1. TiRh6Ga (P4/mmm): r²SCAN reflectance (450 nm) 67 %, reflectance (550 nm) 67 %, reflectance (633 nm) 67 %, reflectance (650 nm) 67 %
2. BaMgAu4In2 (R-3m): r²SCAN reflectance (450 nm) 71 %, reflectance (550 nm) 66 %, reflectance (633 nm) 65 %, reflectance (650 nm) 66 %